Simulation summary

| Compound | Space group | Method | Result |
|---|---|---|---|
| Mn3Al2Si3 | P-1 | PBEsol+DMFT | largest lasting moment of a d shell in the paramagnet 0.742 μB; largest instantaneous moment of a d shell 2.000 μB |
| MnMoPtNi | Pmmm, #47 | PBEsol+DMFT | largest lasting moment of a d shell in the paramagnet 1.444 μB; largest instantaneous moment of a d shell 2.466 μB; mass enhancement of the quasiparticles 2.288 |